{"compound": "Ce5 Li1 Te8", "space_group": "C2", "method": "r2SCAN+rVV10", "enthalpy of formation [eV per atom]": -1.67}
{"compound": "GaPSe2S2", "space_group": "P222", "method": "r2SCAN+rVV10", "effective electron mass in the a direction [m₀]": 0.98, "electron effective mass along the b axis [m₀]": 1.5, "c-axis electron effective mass [m₀]": 3.6}